{"formula": "VMg4O5", "sg": "C2/m", "case": "temperature: 300, mass of: V, mass: 24.3", "xc": "Boltzmann equation in the hybrid HSE06, with V's mass set to 24.3", "mean width of the phonons, as a share of their frequency, at 300 K by the Boltzmann equation in HSE06, with one element's mass changed [%]": 0.68, "share of the lattice thermal conductivity that is tunnelling between modes at 300 K by the Boltzmann equation in HSE06, with one element's mass changed [%]": 2.37, "share of the heat-carrying phonons' scattering that is by four-phonon collisions at 300 K by the Boltzmann equation in HSE06, with one element's mass changed [%]": 8.6, "free path beyond which half of the heat is carried at 300 K by the Boltzmann equation in HSE06, with one element's mass changed [nm]": 37.8}
{"formula": "BiGeSbO6", "sg": "P312", "xc": "r2SCAN", "lattice thermal conductivity along a at 300 K by the Boltzmann equation in r2SCAN [W/(m K)]": 6.99, "lattice thermal conductivity along b at 300 K by the Boltzmann equation in r2SCAN [W/(m K)]": 6.99, "lattice thermal conductivity along c at 300 K by the Boltzmann equation in r2SCAN [W/(m K)]": 4.83, "free path beyond which half of the heat is carried at 300 K by the Boltzmann equation in r2SCAN [nm]": 18.0, "mean lattice thermal conductivity with one isotope of each element at 300 K by the Boltzmann equation in r2SCAN [W/(m K)]": 6.31, "share of the heat-carrying phonons' scattering that is by four-phonon collisions at 300 K by the Boltzmann equation in r2SCAN [%]": 9.8}
{"formula": "AcCdIn", "sg": "C2/m", "xc": "Ziman's formula (on r²SCAN's electron-phonon coupling, with PBEsol's spin-orbit correction)", "rise of the phonon-limited resistivity with temperature at 300 K in r2SCAN, with any correction for spin-orbit coupling [% per K]": 0.340}
{"formula": "NiAsO3(-111)", "sg": "P1", "xc": "r²SCAN+U", "remark": "may be polar", "surface energy [J/m²]": 0.80}
{"formula": "Ru3Co4", "sg": "I4/mmm", "xc": "r2SCAN", "density [g/cm³]": 10.52, "energy above competing phases [meV/atom]": 235, "cohesive energy [eV/atom]": 5.16, "states at Fermi level [per eV per atom]": 1.11}
{"formula": "MnCuBr4", "sg": "I-4", "case": "wavelength: 193", "xc": "HSE06", "refractive index at 193 nm on HSE06's bands": 2.10, "birefringence at 193 nm on HSE06's bands": 0.115}
{"formula": "Sr2Au2Sn", "sg": "P4/mbm", "xc": "r²SCAN+rVV10", "calculated band gap [eV]": 0.00}
{"formula": "Ti2Al5NaO12", "sg": "Pbam", "case": "temperature: 300, mass of: Na, mass: 2.0", "xc": "Boltzmann equation in r²SCAN, with Na's mass set to 2", "share of the lattice thermal conductivity that is tunnelling between modes at 300 K by the Boltzmann equation in r2SCAN, with one element's mass changed [%]": 7.30, "share of the heat-carrying phonons' scattering that is by four-phonon collisions at 300 K by the Boltzmann equation in r2SCAN, with one element's mass changed [%]": 4.7, "free path beyond which half of the heat is carried at 300 K by the Boltzmann equation in r2SCAN, with one element's mass changed [nm]": 21.5, "lattice thermal conductivity along a at 300 K by the Boltzmann equation in r2SCAN, with one element's mass changed [W/(m K)]": 7.22, "lattice thermal conductivity along b at 300 K by the Boltzmann equation in r2SCAN, with one element's mass changed [W/(m K)]": 5.45, "lattice thermal conductivity along c at 300 K by the Boltzmann equation in r2SCAN, with one element's mass changed [W/(m K)]": 23.54}
{"formula": "15R-ZnS", "xc": "derived from AMSET without the carriers' screening of phonons (r²SCAN's bands fitted to HSE06's, with spin-orbit coupling), and from the phonons' Boltzmann equation (r²SCAN+rVV10)", "peak figure of merit with holes at 600 K for the lattice scaled from 300 K": 0.041}
{"formula": "ilmenite-type TiNiO3", "xc": "r2SCAN", "remark": "without scattering by spins", "lattice thermal conductivity along a at 300 K by the Boltzmann equation in r2SCAN [W/(m K)]": 11.08, "lattice thermal conductivity along b at 300 K by the Boltzmann equation in r2SCAN [W/(m K)]": 11.08, "lattice thermal conductivity along c at 300 K by the Boltzmann equation in r2SCAN [W/(m K)]": 11.77, "mean lattice thermal conductivity with one isotope of each element at 300 K by the Boltzmann equation in r2SCAN [W/(m K)]": 11.42, "lattice thermal conductivity in its best direction at 300 K by the Boltzmann equation in r2SCAN [W/(m K)]": 11.77}
{"formula": "Bi2TeO6", "sg": "Cmce", "xc": "HSE06 with independent particles", "Abbe number on HSE06's bands": 24.4, "electronic permittivity by independent particles on HSE06's bands": 4.85, "absorption coefficient at 248 nm on HSE06's bands [per μm]": 18.00}
{"formula": "Cd2SeS", "sg": "I-42d", "xc": "r2SCAN", "formation energy [eV per atom]": -0.79}
{"formula": "Bi2Sc3Se", "sg": "P-3m1", "xc": "r2SCAN", "volume [Å³ per atom]": 24.7}
{"formula": "CdCu2SiS4", "sg": "I-42m", "xc": "r2SCAN", "shear modulus [GPa]": 31, "Young's modulus [GPa]": 83}
{"formula": "stannite CuZn2GaSe4", "sg": "I-42m", "xc": "Boltzmann equation in r²SCAN", "share of the lattice thermal conductivity that is tunnelling between modes at 300 K by the Boltzmann equation in r2SCAN [%]": 2.00, "ratio of the best direction's lattice thermal conductivity to the worst's at 300 K by the Boltzmann equation in r2SCAN": 1.09, "lattice thermal conductivity in its worst direction at 300 K by the Boltzmann equation in r2SCAN [W/(m K)]": 9.21, "mean width of the phonons, as a share of their frequency, at 300 K by the Boltzmann equation in r2SCAN [%]": 1.40, "mean lattice thermal conductivity in r2SCAN at 300 K [W/(m K)]": 9.47}
{"formula": "Sn2SrO3", "sg": "Pnma", "xc": "r²SCAN+rVV10", "formation energy [eV per atom]": -2.00}
{"formula": "Cr11Mo5", "sg": "Pm", "xc": "r²SCAN+rVV10", "shear modulus [GPa]": 117, "Young's modulus [GPa]": 281}
{"formula": "CuSrN", "sg": "Pnma", "xc": "r²SCAN+rVV10", "bulk modulus [GPa]": 77}
{"formula": "ZrTa4N", "sg": "I4/mmm", "xc": "r2SCAN", "formation energy [eV per atom]": -0.64}
{"formula": "Y2Ge2O7", "sg": "P41212", "xc": "r2SCAN", "static dielectric constant": 10.8}
{"formula": "SnHgCu2Te3Se", "sg": "Cm", "xc": "r²SCAN+rVV10", "density [g/cm³]": 6.66, "energy above competing phases [meV/atom]": 16, "cohesive energy [eV/atom]": 3.03, "states at Fermi level [per eV per atom]": 0.03}
{"formula": "ZrHfC", "sg": "Imma", "xc": "r2SCAN", "density [g/cm³]": 9.21, "energy above competing phases [meV/atom]": 12, "cohesive energy [eV/atom]": 7.33, "states at Fermi level [per eV per atom]": 0.31}
{"formula": "Zn2GeS4", "sg": "I-42m", "case": "temperature: 300", "xc": "r2SCAN", "lattice thermal conductivity along c at 300 K by the Boltzmann equation in r2SCAN [W/(m K)]": 16.78}
{"formula": "AsO2", "sg": "Pnma", "xc": "HSE06+D3", "net magnetic moment [μB per atom]": 0.00}
{"formula": "Sc2SeS2", "sg": "Fddd", "case": "temperature: 300, bands: hse06, carriers: holes, doping: 19", "xc": "perturbation theory (r²SCAN)", "electronic permittivity, as AMSET was given it": 7.5}
{"formula": "GaTaRh2(331)", "sg": "Fm-3m", "xc": "PBEsol", "work function [eV]": 4.84}
{"formula": "Ni8Sc3Ca", "sg": "R3m", "xc": "r²SCAN, from the optical spectrum", "plasma energy of the free electrons [eV]": 3.11}
{"formula": "SnHgAs2", "sg": "I-42d", "xc": "r²SCAN+rVV10", "net magnetic moment [μB per atom]": 0.00}
{"formula": "W4Ta5", "sg": "I4/mmm", "xc": "r²SCAN+rVV10", "shear modulus [GPa]": 76, "Young's modulus [GPa]": 208}
{"formula": "PtZnMgO4", "sg": "Imma", "xc": "r2SCAN", "shear modulus [GPa]": 65, "Young's modulus [GPa]": 173}
{"formula": "WCdMg2O6", "sg": "P21", "xc": "r2SCAN", "shear modulus [GPa]": 75, "Young's modulus [GPa]": 194}
{"formula": "Sc3NS3", "sg": "Pnma", "xc": "HSE06", "formation energy [eV per atom]": -2.04}